Calculated properties

We ran rev-vdW-DF2 on solid Lu(bipy)(C6H9O2)3 (C6H9O2 has SMILES CCC(=O)C=C(C)[O-]) (molecular solid, P21/c, 4 f.u. per primitive cell, assumed isostructural with the erbium analogue) and found that its average Lu–O bond length is 2.268 Å, its average Lu–N bond length is 2.515 Å, its nearest O–H distance between neighboring molecules is 2.26 Å, its nearest C–H distance between neighboring molecules is 2.60 Å and its smallest intermolecular H–H separation is 2.08 Å.